{"formula": "CoNiRhPt", "sg": "I-4m2", "xc": "r2SCAN", "modulus of rigidity [GPa]": 108, "modulus of elasticity in tension [GPa]": 279, "ν": 0.30, "density [g/cc]": 13.3, "modulus of hydrostatic compression [GPa]": 230, "universal anisotropy index A^U": 0.82}
{"formula": "Ba2Nb3WO12", "sg": "R-3m", "xc": "r2SCAN+U", "modulus of rigidity [GPa]": 72.9, "modulus of elasticity in tension [GPa]": 175, "ν": 0.20, "density [g/cc]": 5.46, "modulus of hydrostatic compression [GPa]": 96.3, "universal anisotropy index A^U": 0.08}
{"formula": "LaRhS₃", "sg": "Pnma", "xc": "r2SCAN", "modulus of rigidity [GPa]": 46.3, "modulus of elasticity in tension [GPa]": 120, "ν": 0.30, "density [g/cc]": 5.73, "modulus of hydrostatic compression [GPa]": 98.4, "universal anisotropy index A^U": 0.80}
{"formula": "MgCu2P2", "sg": "P-3m1", "xc": "r2SCAN", "modulus of rigidity [GPa]": 29.0, "modulus of elasticity in tension [GPa]": 78.8, "ν": 0.36, "density [g/cc]": 4.53, "modulus of hydrostatic compression [GPa]": 94.3, "universal anisotropy index A^U": 0.99}
{"formula": "FeCo₂PtN", "sg": "P4/mmm", "xc": "r2SCAN", "modulus of rigidity [GPa]": 111, "modulus of elasticity in tension [GPa]": 286, "ν": 0.29, "density [g/cc]": 11.5, "modulus of hydrostatic compression [GPa]": 231, "universal anisotropy index A^U": 0.15}
{"formula": "BiAlO3", "sg": "R3m", "xc": "r2SCAN", "modulus of rigidity [GPa]": 66.1, "modulus of elasticity in tension [GPa]": 170, "ν": 0.28, "density [g/cc]": 8.40, "modulus of hydrostatic compression [GPa]": 130, "universal anisotropy index A^U": 4.6, "expt.": "BiAlO3 (perovskite, R3c): density = 8.201 g/cm³ (from unit-cell volume)"}
{"formula": "Y₂Rh₃Sn₅", "sg": "Cmc2₁", "xc": "r2SCAN", "modulus of rigidity [GPa]": 45.3, "modulus of elasticity in tension [GPa]": 119, "ν": 0.32, "density [g/cc]": 8.53, "modulus of hydrostatic compression [GPa]": 109, "universal anisotropy index A^U": 0.15}
{"formula": "Ca₂RhSbO₆", "sg": "P2₁/c", "xc": "r2SCAN", "modulus of rigidity [GPa]": 81.8, "modulus of elasticity in tension [GPa]": 212, "ν": 0.30, "density [g/cc]": 5.67, "modulus of hydrostatic compression [GPa]": 174, "universal anisotropy index A^U": 0.40}
{"formula": "Hf6NiBi2", "sg": "P-62m", "xc": "r2SCAN", "modulus of rigidity [GPa]": 66.1, "modulus of elasticity in tension [GPa]": 168, "ν": 0.27, "density [g/cc]": 13.4, "modulus of hydrostatic compression [GPa]": 120, "universal anisotropy index A^U": 0.17}
{"formula": "Y₂TiSi₂", "sg": "P4/mbm", "xc": "r2SCAN", "modulus of rigidity [GPa]": 67.8, "modulus of elasticity in tension [GPa]": 163, "ν": 0.20, "density [g/cc]": 4.40, "modulus of hydrostatic compression [GPa]": 91.9, "universal anisotropy index A^U": 0.23}
{"formula": "Rh4PtAl5", "sg": "P4/mmm", "xc": "r2SCAN", "modulus of rigidity [GPa]": 62.0, "modulus of elasticity in tension [GPa]": 170, "ν": 0.37, "density [g/cc]": 9.16, "modulus of hydrostatic compression [GPa]": 214, "universal anisotropy index A^U": 5.5}
{"formula": "Ba4TiP4", "sg": "P-43n", "xc": "r2SCAN+rVV10", "modulus of rigidity [GPa]": 19.9, "modulus of elasticity in tension [GPa]": 52.1, "ν": 0.31, "density [g/cc]": 4.19, "modulus of hydrostatic compression [GPa]": 45.3, "universal anisotropy index A^U": 0.30}
{"formula": "SrLa₂RhO₆", "sg": "P2₁/c", "xc": "r2SCAN", "modulus of rigidity [GPa]": 45.6, "modulus of elasticity in tension [GPa]": 123, "ν": 0.35, "density [g/cc]": 6.46, "modulus of hydrostatic compression [GPa]": 136, "universal anisotropy index A^U": 1.1}
{"formula": "ScMg₂Sn", "sg": "P4/mmm", "xc": "r2SCAN", "modulus of rigidity [GPa]": 46.9, "modulus of elasticity in tension [GPa]": 112, "ν": 0.19, "density [g/cc]": 4.07, "modulus of hydrostatic compression [GPa]": 60.7, "universal anisotropy index A^U": 0.22}
{"formula": "BaInCrF₆", "sg": "P3m1", "xc": "r2SCAN+U", "modulus of rigidity [GPa]": 20.4, "modulus of elasticity in tension [GPa]": 53.5, "ν": 0.32, "density [g/cc]": 5.18, "modulus of hydrostatic compression [GPa]": 46.6, "universal anisotropy index A^U": 0.18}
{"formula": "BaSrAuGeSi₂", "sg": "Fmmm", "xc": "r2SCAN", "modulus of rigidity [GPa]": 44.2, "modulus of elasticity in tension [GPa]": 107, "ν": 0.21, "density [g/cc]": 5.98, "modulus of hydrostatic compression [GPa]": 61.1, "universal anisotropy index A^U": 0.46}